DFT results

rVV10 predicts that β-oxygen (O) ((0001) plane strained biaxially by -2%) has an effective mass of electrons of 2.85 m0.
hybrid DFT (HSE06) predicts that AgBi4Cu2 (R-3m) (external pressure of 1.5 GPa) has a computed E_g of 0.00 eV.